Simulation summary

r²SCAN run on La2SSe2 [Immm] finished: theoretical smallest direct gap = 1.978 eV
Stillinger-Weber (force field) run on ordered Cd0.6Hg0.4Se [I-4m2], uniaxially strained by +2% along [100], zero transverse strain finished: energy relative to the unstrained cell = 3.058 meV/atom, uniaxial stress, positive in tension = 1.737 GPa
LDA run on In2GaTe2Se [P-3m1], -1.5% biaxial strain in the (11-20) plane finished: energy relative to the unstrained cell = 3.464 meV/atom, mean in-plane stress, positive in tension = -1.354 GPa
WC run on Cu6Ge2S [P-62m] (remark: doubtful: it relaxed to a cell whose proportions differ from the given one's by over 8%) finished: density of states within about 0.2 eV of the Fermi level = 0.252 states/eV per atom
r²SCAN run on Y6Zn2AlIn3 [I4mm] finished: density of states within about 0.4 eV of the Fermi level = 0.536 states/eV per atom
PBEsol+DMFT run on TiO2 [Fd-3m] finished: largest lasting moment of a d shell in the paramagnet = 0.025 μB, largest instantaneous moment of a d shell = 1.192 μB
r²SCAN run on Cu2Ni3Sn2 [R-3m] finished: theoretical band gap = 0.00 eV
PBEsol run on CuAl5 intermetallic [P-1], cell parameters taken from AgAl5 finished: density of states within about 0.2 eV of the Fermi level = 0.367 states/eV per atom, Drude plasma energy (mean over directions) = 9.058 eV, resistivity times mean free path, ρλ (mean over directions) = 7.372 10⁻¹⁶ Ω m²
r²SCAN run on Zr4BN3 [Pm-3m] finished: density of states within about 0.2 eV of the Fermi level = 0.300 states/eV per atom
HSE03 run on Rh2Ni3 intermetallic [Immm], (100) plane strained biaxially by -1% finished: density of states within about 0.2 eV of the Fermi level = 0.415 states/eV per atom, spin polarisation near the Fermi level = -46.09 %, largest spin moment on one atom = 1.150 μB, energy relative to the unstrained cell = -14.08 meV/atom, mean in-plane stress, positive in tension = -1.501 GPa
rVV10 run on ZrSn2S4Se2 [P3m1], at 4 GPa finished: theoretical band gap = 0.34 eV
PBEsol run on CaV2O4 (calcium vanadium oxide) [Fd-3m] finished: formation energy = -2.47 eV per atom